r²SCAN predicts that heavily tin-doped AlAs (F-43m, 1.4×10²¹ dopant atoms/cm³ on 6.25% of the aluminum sites) (without spin-orbit coupling, periodic arrangement of neutral dopant atoms, undoped bulk r2SCAN cell dimensions) (remark: not checked against measurements) has an EF − E_CBM of the pure host at equal electron concentration with a homogeneous compensating background charge of 0.490 eV.
r²SCAN gives ZnSe (F-43m) with I replacing 3.12% of the Se atoms (6.9×10²⁰ cm⁻³) (without spin-orbit coupling, periodic arrangement of neutral dopant atoms, undoped bulk r2SCAN cell dimensions) (remark: not checked against measurements; the sampled k-points may miss some valleys) a Fermi energy EF above the conduction-band minimum (CBM) of 1.152 eV.
LAK on r²SCAN geometries predicts that rhombohedral InGaZnO4 (R3m) with Br substituting for 2.78% of the O (1.4×10²¹ dopants per cm³) (Ga and Zn each in their own layers, supercell of neutral dopants, m dopant site with 1 Ga and 3 Zn nearest neighbors, lattice constants from undoped r2SCAN, SOC not included) (remark: not checked against measurements) has an EF − E_CBM of the pure host at equal electron concentration with a homogeneous compensating background charge of 1.312 eV.
HSE06 on r²SCAN geometries predicts that MgZnO2 (Pmc21) with 6.25% of the Mg sites occupied by Mo (1.3×10²¹ cm⁻³) (ordered alloy, periodic array of neutral dopants, at the undoped r2SCAN lattice, site symmetry 1, no spin-orbit coupling) (remark: not checked against measurements; another form is close in energy, and other methods may prefer it) has a Fermi energy EF above the conduction-band minimum (CBM) of 1.066 eV.